Computed values

## MgO [Fm-3m], F on O's site next to Sc on Mg's site, charge 0, spin 1, about Cs symmetry, nucleus: F with 3 Mg at 1.95 to 1.98 Å and 1 Sc at 2.34 Å, part of the defect, 2.34 Å from the atom with the most spin
hybrid DFT (HSE06) results
remark: the ground state is unsure; in a test radical the isotropic part was over 25% off the all-electron value
isotropic ¹⁹F hyperfine coupling a: 675 MHz
axial ¹⁹F hyperfine coupling b (A∥ = a + 2b): 30.2 MHz

## amorphous Ga-Zn oxide (Ga:Zn = 1:1), O atom (bonded to 2 Ga and 1 Zn; 3.24 Å from the defect) at interstitial H (charge -1; as H on metal; nearest metals Zn at 1.6 Å, Zn at 1.7 Å, Ga at 2.8 Å, Ga at 3.3 Å and Zn at 3.4 Å)
DFT (r2SCAN) results
remark: not checked against measurements; a learned potential made the glass; usually not the lowest form at this charge; includes a lasting rearrangement of the glass; without the cell's charged background, about 0.2 eV higher per unit of positive charge; with the core hole its sign may differ
initial-state O 1s binding-energy shift (relative to its element's mean in the defect-free film): -0.25 eV
initial-state O 1s binding-energy shift (relative to the same atom without the defect): 0.00 eV

## α-cristobalite SiO2(101) with 4.9 single silanols per nm², reaction O-H* + InMe2(dmp) → O-InMe(dmp)* + CH4 (first ligand exchange; dmp = 3-dimethylaminopropyl), 1.63 nm² cell
r2SCAN+rVV10 results
length of the new In-O bond in the product: 2.12 Å

## TiN(001)/a-Al2O3/TiN(001) stack with 5.2 extra O atoms per nm², O atom (bonded to 1 Ti at 1.85 Å and 2 Al at 1.98 to 2.00 Å; bonded to the added Ti; 3.9 Å into the amorphous Al2O3 from the electrode's outer plane) at Ti on Al's site (2.2 Å into the amorphous Al2O3 from the electrode's outer plane) in a stack
LAK ΔSCF on r2SCAN geometries results
remark: atoms' shifts narrowly missed their lab check; one small model of the interface; the stack has a lower, rebuilt form
core-level O 1s binding-energy shift (relative to the same atom without the defect): 0.18 eV

## monoclinic gallium oxide, complex of substitutional Mg on the Ga site and interstitial Ga (Mg_Ga–Ga_i), charge +1, spin 1/2, on the Ga site with 6 O at a mean 2.00 Å, about C1 symmetry, nucleus: Ga with 4 O at 1.82 to 2.02 Å and 1 Ga at 2.48 Å, part of the defect, 2.48 Å from the atom with the most spin
r2SCAN on HSE06 geometries results
remark: this charge is never the stable one
quadrupole coupling eQVzz/h of ⁶⁹Ga: -27.7 MHz
net spin on the atom (in its Voronoi cell): 0.154 electrons

## V_O + H near the Al2SiO5/GaN(0001) interface, 0.8 Å into the amorphous Al2SiO5 from interface 1, the Ga face, (0001), of GaN against Al2SiO5
hybrid DFT (HSE06) results
remark: one site in one model; a lower structure may be missing; the passivant doesn't stay bonded at the defect; not checked against measurements
passivation reaction energy (negative if exothermic) exchanging atoms with H2 molecules (Fermi level at mid-gap of GaN): -0.88 eV

## Ge(100)-(2×1), with one H on each dimer atom, etch step (*Ge)GeH3 + *Ge-H → *Ge + *Ge + GeH4(g) (GeH4 leaving, with a neighbour's H; once the site has reacted with 2 H2), 1.28 nm² cell
transition-state theory on HSE06-D3(BJ)//r2SCAN+rVV10 with a ωB97M-V cluster correction results
remark: r2SCAN+rVV10 missed its lab check on barriers
log10 of the rate constant of crossing the barrier in s⁻¹ (25 °C): -13.0
log10 of the rate constant of crossing the barrier in s⁻¹ (250 °C): -1.5
log10 of the rate constant of crossing the barrier in s⁻¹ (600 °C): 4.7

## amorphous In-Ga-Zn oxide (In:Ga:Zn = 1:3:6), Zn atom (bonded to 4 O; 3.76 Å from the defect) at an O vacancy holding one H (charge +1; as H on metal; the missing O was bonded to 2 Ga and 2 Zn; nearest metals Zn at 1.8 Å, Ga at 1.9 Å, Ga at 2.4 Å, Zn at 2.4 Å and Ga at 3.5 Å)
HSE06 on r2SCAN geometries results
remark: such values missed their lab check; a learned potential made the glass
quadrupole coupling C_Q of ⁶⁷Zn: -27.8 MHz

## 2H-aluminum nitride, substitutional Cr on the Al site (CrAl), charge -1, spin 2, about C3v symmetry, nucleus: Al with 4 N at 1.86 to 1.91 Å, 3.08 Å from the atom with the most spin, mean of 3 alike
r2SCAN on HSE06 geometries results
remark: the isotropic part lacks core polarization
isotropic ²⁷Al hyperfine coupling a: 5.07 MHz
axial ²⁷Al hyperfine coupling b (A∥ = a + 2b): 0.56 MHz

## a shorted capacitor of polar (Pca21) ZrO2 (001) between Ti(0001) electrodes, 8 cation planes thick, hcp Ti strained to fit the film, abrupt single-domain model, polarization counted from cubic fluorite
spin-polarized r2SCAN+rVV10 on geometries relaxed without spin results
remark: the same calculation in r2SCAN+rVV10 missed its lab check; includes any change in the interface's bonding
change in the electron barrier on polarization switching (pointing away from the electrode minus toward it): 0.32 eV

## a 5-atom Re cluster on bare GaAs(110), lowest flat-lying form
r2SCAN+rVV10 results
remark: the flat form isn't level
shortest Re-Re distance within the cluster: 2.31 Å
shortest distance to a surface As atom: 2.41 Å
net Bader charge on the cluster: 0.30 e
net Hirshfeld spin moment on the cluster: 0.9 μB
adhesion energy against the free cluster frozen in this shape (positive if bound): 10.31 eV

## bare GaN(11-20) surface, reaction Mg(C5H5)2(g) → MgC5H5* + C5H5* (dissociative adsorption; MgC5H5 goes to the Ga atom and C5H5 to the N atom) at two top atoms that face each other across a trough (bare Ga and bare N), 1.14 nm² cell
RPBE//r2SCAN+rVV10 results
remark: not checked against measurements; one fragment hasn't reached its own site
reaction energy (from the separated reactants to the product): 1.33 eV